First-principles data

| Compound | Space group | Method | Density of states at the Fermi energy including spin-orbit interaction [per eV per atom] |
|---|---|---|---|
| tetragonal MnAuZn | I4mm | r2SCAN | 0.23 |